DFT results

At the r2SCAN on PBEsol geometries level, randomly placed P atoms on Si sites in CoSi2 [Fm-3m] (2.9 per 100 lattice sites, or 4% of the Si sites) shows an approx. Co share of PDOS(E_F) of 78 %, an approx. Si share of PDOS(E_F) of 21 % and an approx. P share of PDOS(E_F) of 1 %.
At the r2SCAN on PBEsol geometries level, randomly located aluminum vacancy defects (V_Al) in lithium aluminide [No. 227] (6.2 per 100 lattice sites, or 12% of the Al sites) (remark: many defects may have changed form on relaxing) shows an approx. Li share of PDOS(E_F) of 33 % and an approx. Al share of PDOS(E_F) of 67 %.
According to r2SCAN on PBEsol geometries, a random distribution of Cl on the N sublattice of zirconium nitride [No. 225] (5.8 per 100 lattice sites, or 12% of the N sites) has an approx. Zr share of PDOS(E_F) of 84 %, an approx. N share of PDOS(E_F) of 15 % and an approx. Cl share of PDOS(E_F) of 1 %.
At the r2SCAN on PBEsol geometries level, a random distribution of Cl on the N sublattice of dimolybdenum nitride [No. 141] (12.0 per 100 lattice sites, or 36% of the N sites) (remark: the perfect host distorts too; even the perfect host changes shape in PBEsol, so it may not keep this structure; the lattice partly rebuilt itself on relaxing; a cell changed shape, which a film might not allow; not fully relaxed) shows an approx. Mo share of PDOS(E_F) of 95 %, an approx. N share of PDOS(E_F) of 3 % and an approx. Cl share of PDOS(E_F) of 2 %.
At the r2SCAN on PBEsol geometries level, randomly located yttrium vacancy defects (V_Y) in yttrium monosilicide [No. 63] (6.2 per 100 lattice sites, or 12% of the Y sites) shows an approx. Y share of PDOS(E_F) of 87 % and an approx. Si share of PDOS(E_F) of 13 %.
According to r2SCAN on PBEsol geometries, a-TaC (melt-quenched) (remark: some light atoms bonded to each other; a learned potential made the glass) has an estimated proportion of the projected density of states (PDOS) at E_F due to Ta of 86 % and an estimated proportion of the projected density of states (PDOS) at E_F due to C of 14 %.
According to r2SCAN on PBEsol geometries, randomly placed Ti vacancies in TiN [Fm-3m] (12.0 per 100 lattice sites, or 24% of the Ti sites) has an approx. Ti share of PDOS(E_F) of 82 % and an approx. N share of PDOS(E_F) of 19 %.
At the r2SCAN on PBEsol geometries level, a-Mo5Si3 (melt-quenched) (remark: a learned potential made the glass) shows an estimated proportion of the projected density of states (PDOS) at E_F due to Mo of 96 % and an estimated proportion of the projected density of states (PDOS) at E_F due to Si of 4 %.
At the r2SCAN on PBEsol geometries level, a-Mo80N20 (melt-quenched) (remark: a learned potential made the glass) shows an estimated proportion of the projected density of states (PDOS) at E_F due to Mo of 97 % and an estimated proportion of the projected density of states (PDOS) at E_F due to N of 3 %.
At the r2SCAN on PBEsol geometries level, randomly placed interstitial O atoms in CuAl2 [I4/mcm] (11.9 per 100 lattice sites) (remark: a cell changed shape, which a film might not allow) shows an approx. Cu share of PDOS(E_F) of 56 %, an approx. Al share of PDOS(E_F) of 38 % and an approx. O share of PDOS(E_F) of 6 %.
According to r2SCAN on PBEsol geometries, a-AuAl (melt-quenched) (remark: a learned potential made the glass) has an estimated proportion of the projected density of states (PDOS) at E_F due to Au of 75 % and an estimated proportion of the projected density of states (PDOS) at E_F due to Al of 25 %.
According to PBEsol, a random distribution of Co on the Al sublattice of cobalt aluminide [No. 221] (11.8 per 100 lattice sites, or 24% of the Al sites, begun with parallel moments) has an approx. Co share of PDOS(E_F) of 99 % and an approx. Al share of PDOS(E_F) of 1 %.
At the r2SCAN on PBEsol geometries level, randomly located iridium vacancy defects (V_Ir) in Al1 Ir1 [No. 221] (2.8 per 100 lattice sites, or 6% of the Ir sites) shows an approx. Ir share of PDOS(E_F) of 95 % and an approx. Al share of PDOS(E_F) of 5 %.
At the r2SCAN on PBEsol geometries level, randomly located aluminum vacancy defects (V_Al) in Al2 Ca1 [No. 227] (5.9 per 100 lattice sites, or 9% of the Al sites) shows an approx. Ca share of PDOS(E_F) of 48 % and an approx. Al share of PDOS(E_F) of 52 %.
At the r2SCAN on PBEsol geometries level, chemical (antisite) disorder in platinum silicide [No. 62] (long-range order parameter 0.50, where 1 is ordered and 0 random) (remark: the perfect host distorts too; the lattice partly rebuilt itself on relaxing; a cell changed shape, which a film might not allow; not fully relaxed) shows an approx. Si share of PDOS(E_F) of 22 % and an approx. Pt share of PDOS(E_F) of 78 %.
At the r2SCAN on PBEsol geometries level, randomly placed Al atoms on Ca sites in Al4Ca [I4/mmm] (6.0 per 100 lattice sites, or 30% of the Ca sites) (remark: the lattice partly rebuilt itself on relaxing; a cell changed shape, which a film might not allow) shows an approx. Ca share of PDOS(E_F) of 21 % and an approx. Al share of PDOS(E_F) of 79 %.
At the r2SCAN on PBEsol geometries level, randomly placed Si vacancies in Mo3Si [Pm-3n] (12.0 per 100 lattice sites, or 48% of the Si sites) shows an approx. Si share of PDOS(E_F) of 0.0 % and an approx. Mo share of PDOS(E_F) of 100 %.
At the r2SCAN on PBEsol geometries level, O atoms randomly occupying interstitial sites in nickel disilicide [No. 225] (5.8 per 100 lattice sites) (remark: not fully relaxed) shows an approx. Ni share of PDOS(E_F) of 66 %, an approx. Si share of PDOS(E_F) of 32 % and an approx. O share of PDOS(E_F) of 2 %.
At the r2SCAN on PBEsol geometries level, antisite disorder in Al3Sc [Pm-3m] (long-range order parameter 0.74, where 1 is ordered and 0 random) shows an approx. Sc share of PDOS(E_F) of 73 % and an approx. Al share of PDOS(E_F) of 27 %.
At the r2SCAN on PBEsol geometries level, a-Al2Sc (melt-quenched) (remark: a learned potential made the glass) shows an estimated proportion of the projected density of states (PDOS) at E_F due to Al of 19 % and an estimated proportion of the projected density of states (PDOS) at E_F due to Sc of 81 %.
According to r2SCAN on PBEsol geometries, H atoms randomly occupying interstitial sites in tungsten disilicide [No. 139] (12.2 per 100 lattice sites) has an approx. W share of PDOS(E_F) of 67 %, an approx. Si share of PDOS(E_F) of 33 % and an approx. H share of PDOS(E_F) of 0.0 %.
According to r2SCAN on PBEsol geometries, a random distribution of Al on the Ru sublattice of ruthenium aluminide [No. 221] (6.1 per 100 lattice sites, or 12% of the Ru sites) has an approx. Ru share of PDOS(E_F) of 99 % and an approx. Al share of PDOS(E_F) of 1 %.
According to r2SCAN on PBEsol geometries, randomly located tungsten vacancy defects (V_W) in tungsten carbide [No. 187] (2.9 per 100 lattice sites, or 6% of the W sites) has an approx. W share of PDOS(E_F) of 83 % and an approx. C share of PDOS(E_F) of 17 %.
According to r2SCAN on PBEsol geometries, randomly placed W vacancies in W5Si3 [I4/mcm] (6.2 per 100 lattice sites, or 10% of the W sites) has an approx. Si share of PDOS(E_F) of 4 % and an approx. W share of PDOS(E_F) of 96 %.
At the r2SCAN on PBEsol geometries level, a-Mo30Si45O25 (melt-quenched) (remark: its elements have begun to separate, so it may depend on the cell's size; a learned potential made the glass) shows an estimated proportion of the projected density of states (PDOS) at E_F due to Mo of 89 %, an estimated proportion of the projected density of states (PDOS) at E_F due to Si of 9 % and an estimated proportion of the projected density of states (PDOS) at E_F due to O of 2 %.
At the r2SCAN on PBEsol geometries level, antisite disorder in Al3V [I4/mmm] (D022 structure, long-range order parameter 0.00, where 1 is ordered and 0 random) (remark: run without spin, though such a defect may be magnetic; a cell changed shape, which a film might not allow) shows an approx. Al share of PDOS(E_F) of 15 % and an approx. V share of PDOS(E_F) of 85 %.
According to r2SCAN on PBEsol geometries, randomly located silicon vacancy defects (V_Si) in zirconium disilicide [No. 63] (5.9 per 100 lattice sites, or 9% of the Si sites) has an approx. Zr share of PDOS(E_F) of 75 % and an approx. Si share of PDOS(E_F) of 25 %.
At the r2SCAN on PBEsol geometries level, a random distribution of Pd on the Si sublattice of palladium silicide [No. 189] (5.8 per 100 lattice sites, or 17% of the Si sites) (remark: many defects may have changed form on relaxing) shows an approx. Si share of PDOS(E_F) of 9 % and an approx. Pd share of PDOS(E_F) of 91 %.
According to r2SCAN on PBEsol geometries, B atoms randomly occupying interstitial sites in ruthenium [No. 194] (12.0 per 100 lattice sites) has an approx. Ru share of PDOS(E_F) of 99 % and an approx. B share of PDOS(E_F) of 1 %.
According to r2SCAN on PBEsol geometries, a-Zr2Si (melt-quenched) (remark: a learned potential made the glass) has an estimated proportion of the projected density of states (PDOS) at E_F due to Zr of 95 % and an estimated proportion of the projected density of states (PDOS) at E_F due to Si of 5 %.
According to r2SCAN on PBEsol geometries, a random distribution of B on the Si sublattice of nickel monosilicide [No. 62] (6.2 per 100 lattice sites, or 12% of the Si sites) (remark: a cell changed shape, which a film might not allow) has an approx. Ni share of PDOS(E_F) of 81 %, an approx. Si share of PDOS(E_F) of 16 % and an approx. B share of PDOS(E_F) of 3 %.
At the r2SCAN on PBEsol geometries level, a random distribution of Si on the Ta sublattice of tantalum [No. 229] (12.0 per 100 lattice sites) shows an approx. Ta share of PDOS(E_F) of 100 % and an approx. Si share of PDOS(E_F) of 0.0 %.